DFT results

hybrid DFT (HSE06) predicts that the (100) surface of BaCdBiF (P4/nmm) (6.9 Å film) has a surface energy of 0.48 J/m2.
DFT-PBEsol predicts that the (1 0 1) facet of tetragonal PdAuAl4 (P4/mmm) (thickness t = 3.4 Å) has a surface energy of 1.09 J/m2.
BEEF-vdW predicts that the (010) surface of La6NO5 (C2/m) (5.4 Å film) (remark: doubtful: it includes the strain energy of another functional's geometry) has a surface energy of 1.21 J/m2.
r2SCAN+rVV10 predicts that the (010) surface of PdNiSn4 (P21/c) (7.0 Å film) (remark: doubtful: it includes the strain energy of another functional's geometry) has a surface energy of 0.81 J/m2.
DFT-PBEsol gives the (11-20) facet of trigonal LaAuAs (P3m1) (thickness t = 8.8 Å) a surface energy of 0.99 J/m2.
DFT-PBEsol predicts that the (10-10) facet of trigonal RbKNaSb (P-3m1) (thickness t = 4.9 Å) has a surface energy of 0.26 J/m2.
DFT-PBEsol predicts that the (10-11) facet of trigonal Ti2V4W3 (P-3m1) (thickness t = 10.2 Å) has a surface energy of 2.92 J/m2.
DFT (r2SCAN) predicts that the (0 1 0) facet of orthorhombic TlFeBr3 (Pnma) (thickness t = 5.7 Å) has a surface energy of 0.18 J/m2.